First-principles data

- gas-phase protolysis Hf(N(CH3)2)3Cp + HI → Hf(N(CH3)2)3I + CpH: PW6B95-D3(BJ)//ωB97X-D3(BJ) (remark: the same calculation in ωB97M-V missed its lab check on activation energies; a far lower saddle may exist) activation enthalpy ΔH‡ at 298 K for the singlet pathway from isolated reactants 106.8 kJ/mol
- gas-phase protolysis TaH3Cp2 + CH3SH → TaH3(CH3S)Cp + CpH: r²SCAN-D4//ωB97X-D3(BJ) (remark: the same calculation in ωB97M-V missed its lab check on activation energies; part of the path wasn't followed, so the barrier may be higher) activation enthalpy ΔH‡ at 298 K for the singlet pathway from isolated reactants 142.9 kJ/mol
- Co(acac)2 + Cl → Co(CH<sub>3</sub>C(O)CHC(CH<sub>2</sub>)O)(acac) + HCl in the gas phase, acac: acetylacetonate: ωB97M-V//ωB97X-D3(BJ) (remark: this method missed its lab check on activation energies) activation enthalpy at 298 K (from separated reactants, quintet path) -10.4 kJ/mol
- gas-phase silylation MoO2(acac)2 + SiHCl3 → MoO2(SiCl3)(acac) + Hacac, Hacac: acetylacetone (enol), acac: acetylacetonate: ωB97M-V//ωB97X-D3(BJ) (remark: not checked against measurements; a far lower saddle may exist) activation enthalpy ΔH‡ at 298 K for the singlet pathway from isolated reactants 204.6 kJ/mol
- the gas-phase ligand exchange Rh(hfac)(CO)2 + Al(CH3)2Cl → RhCl(CO)2 + Al(hfac)(CH3)2, hfac: hexafluoroacetylacetonate: PBE0-D3(BJ)//ωB97X-D3(BJ) (remark: not checked against measurements; the saddle lies below the separated products) activation enthalpy ΔH‡ at 298 K for the singlet pathway from isolated reactants -43.0 kJ/mol
- gas-phase protolysis Cu(P(CH3)3)Cp + HI → Cu(P(CH3)3)I + CpH: ωB97M-V//ωB97X-D3(BJ) (remark: this method missed its lab check on activation energies) activation enthalpy ΔH‡ at 298 K for the singlet pathway from isolated reactants 9.7 kJ/mol
- gas-phase ligand exchange Mo((CH3)3CN)2(N(CH3)2)2 + SiH2Cl2 → MoH((CH3)3CN)2(N(CH3)2) + SiHCl2N(CH3)2: ωB97M-V//ωB97X-D3(BJ) (remark: not checked against measurements) activation enthalpy ΔH‡ at 298 K for the singlet pathway from isolated reactants -6.5 kJ/mol
- gas-phase protolysis Mo(CH2CHCH2)Cp(CO)2 + CH3CH(CH3)OH → Mo(CH3CH(CH3)O)Cp(CO)2 + CH3CHCH2: r²SCAN-D4//ωB97X-D3(BJ) (remark: the same calculation in ωB97M-V missed its lab check on activation energies) activation enthalpy ΔH‡ at 298 K for the singlet pathway from isolated reactants 62.7 kJ/mol
- gas-phase oxidative addition NbCp(CO)3 + CH3OH → NbH(CH3O)Cp(CO)3: ωB97M-V//ωB97X-D3(BJ) (remark: this method missed its lab check on activation energies) activation enthalpy ΔH‡ at 298 K for the singlet pathway from isolated reactants 40.3 kJ/mol
- protonolysis reaction Ga(C<sub>2</sub>H<sub>5</sub>)F<sub>2</sub>(g) + HF(g) → GaF<sub>3</sub>(g) + C<sub>2</sub>H<sub>6</sub>(g): PBE0-D3(BJ)//ωB97X-D3(BJ) (remark: the same calculation in ωB97M-V missed its lab check on activation energies) activation enthalpy ΔH‡ at 298 K for the singlet pathway from isolated reactants 40.7 kJ/mol
- protonolysis reaction Ta(CH<sub>3</sub>)<sub>3</sub>Cl<sub>2</sub>(g) + CH<sub>3</sub>SH(g) → Ta(CH<sub>3</sub>S)(CH<sub>3</sub>)<sub>2</sub>Cl<sub>2</sub>(g) + CH<sub>4</sub>(g): ωB97M-V//ωB97X-D3(BJ) (remark: this method missed its lab check on activation energies) activation enthalpy ΔH‡ at 298 K for the singlet pathway from isolated reactants 60.0 kJ/mol
- formation of SiHI<sub>2</sub> and NH<sub>3</sub> from SiH<sub>2</sub>I<sub>2</sub> and NH<sub>2</sub> via gas-phase abstraction: r²SCAN-D4//ωB97X-D3(BJ) (remark: the same calculation in ωB97M-V missed its lab check on activation energies) activation enthalpy ΔH‡ at 298 K for the doublet pathway from isolated reactants -8.8 kJ/mol
- gas-phase protolysis Rh(EtCp)(cod) + HI → Rh(cod)I + EtCpH, EtCpH: 1-ethylcyclopentadiene, cod: 1,5-cyclooctadiene: ωB97M-V//ωB97X-D3(BJ) (remark: this method missed its lab check on activation energies; the saddle lies below the separated products) activation enthalpy ΔH‡ at 298 K for the singlet pathway from isolated reactants 44.1 kJ/mol
- the gas-phase protolysis RuCl3F + HF → RuCl2F2 + HCl: ωB97M-V//ωB97X-D3(BJ) (remark: this method missed its lab check on activation energies; the saddle lies below the separated products; a ground state's spin is unsure) activation enthalpy at 298 K (from separated reactants, quintet path) 33.1 kJ/mol
- insertion Sn(CH<sub>3</sub>)<sub>4</sub>(g) + SiHCl(g) → Sn(SiHClCH<sub>3</sub>)(CH<sub>3</sub>)<sub>3</sub>(g): CCSD(T)//ωB97X-D3(BJ) (remark: the same calculation in ωB97M-V missed its lab check on activation energies; its basis overbinds saddles with such heavy atoms, so the barrier is probably too low) activation enthalpy ΔH‡ at 298 K for the singlet pathway from isolated reactants 18.0 kJ/mol
- protonolysis reaction BBrF<sub>2</sub>(g) + HF(g) → BF<sub>3</sub>(g) + HBr(g): PBE0-D3(BJ)//ωB97X-D3(BJ) (remark: the same calculation in ωB97M-V missed its lab check on activation energies) activation enthalpy ΔH‡ at 298 K for the singlet pathway from isolated reactants 28.9 kJ/mol
- gas-phase ligand exchange SiH(CH3)3 + Si(CH3)3(N(CH3)2) → SiH(CH3)2(N(CH3)2) + Si(CH3)4: ωB97M-V//ωB97X-D3(BJ) (remark: not checked against measurements) activation enthalpy ΔH‡ at 298 K for the singlet pathway from isolated reactants 221.1 kJ/mol
- protonolysis reaction Ta(CH<sub>3</sub>O)Cl<sub>4</sub>(g) + CH<sub>3</sub>OH(g) → Ta(CH<sub>3</sub>O)<sub>2</sub>Cl<sub>3</sub>(g) + HCl(g): PBE0-D3(BJ)//ωB97X-D3(BJ) (remark: the same calculation in ωB97M-V missed its lab check on activation energies) activation enthalpy ΔH‡ at 298 K for the singlet pathway from isolated reactants -13.0 kJ/mol
- the gas-phase protolysis SiH2Cl2 + H2 → SiH3Cl + HCl: CCSD(T)//ωB97X-D3(BJ) (remark: the same calculation in ωB97M-V missed its lab check on activation energies) activation enthalpy ΔH‡ at 298 K for the singlet pathway from isolated reactants 226.1 kJ/mol
- ligand-exchange pathway from TaBr<sub>5</sub> + GeH<sub>4</sub> to TaHBr<sub>4</sub> + GeH<sub>3</sub>Br in the gas phase: ωB97M-V//ωB97X-D3(BJ) (remark: not checked against measurements) activation enthalpy ΔH‡ at 298 K for the singlet pathway from isolated reactants 78.1 kJ/mol
- gas-phase H-atom attack on Cu(dmap)2 that leaves Cu(CH<sub>3</sub>N(CH<sub>3</sub>)CH<sub>2</sub>C(CH<sub>3</sub>)O)(dmap) and releases H<sub>2</sub>, dmap: 1-dimethylamino-2-propoxide: PW6B95-D3(BJ)//ωB97X-D3(BJ) (remark: the same calculation in ωB97M-V missed its lab check on activation energies; spin-contaminated) activation enthalpy ΔH‡ at 298 K for the singlet pathway from isolated reactants -6.8 kJ/mol
- gas-phase reaction Co(tmeda)Cl<sub>2</sub> + SiH(CH<sub>3</sub>)<sub>3</sub> → CoH(tmeda)Cl + SiCl(CH<sub>3</sub>)<sub>3</sub>, tmeda: tetramethylethylenediamine: ωB97M-V//ωB97X-D3(BJ) (remark: not checked against measurements) enthalpic barrier on the quartet potential energy surface at 298 K with respect to infinitely separated reactants 97.3 kJ/mol
- the gas-phase protolysis MoClF5 + HCl → MoCl2F4 + HF: ωB97M-V//ωB97X-D3(BJ) (remark: this method missed its lab check on activation energies) activation enthalpy ΔH‡ at 298 K for the singlet pathway from isolated reactants 87.9 kJ/mol
- formation of WOF<sub>3</sub> and SiH<sub>3</sub>F from WOF<sub>4</sub> and SiH<sub>3</sub> via gas-phase abstraction: r²SCAN-D4//ωB97X-D3(BJ) (remark: the same calculation in ωB97M-V missed its lab check on activation energies; a lower saddle may exist; strong spin-orbit coupling is left out) activation enthalpy ΔH‡ at 298 K for the doublet pathway from isolated reactants 13.9 kJ/mol